* chalcopyrite ZnSiP2 (I-42d), +1.5% biaxial strain in the (001) plane, other dimensions held: DD-RSH-CAM calculated E_gap 1.9 eV [experiment: unstrained ZnSiP2 (chalcopyrite, I-42d): band gap = 2.07 eV (298 K, pseudodirect, possibly indirect)]
* CaAgBiO4 (I-4): PBEsol lowest q = 0 optical phonon frequency ν_opt (minus sign if imaginary) 37.93 cm-1